Computed values

- orthorhombic Ti2NbN4 in Cmmm, #65: GGA-PBEsol formation energy -1.31 eV/atom
- orthorhombic Zr6SiSb2 in Immm, #71: r²SCAN formation energy -0.76 eV/atom
- triclinic Ni7Rh2O10 in P-1, #2: r2SCAN+U formation energy -1.11 eV/atom
- rhombohedral Ag2In7Ga3S16 in R3m, #160: r²SCAN formation energy -0.68 eV/atom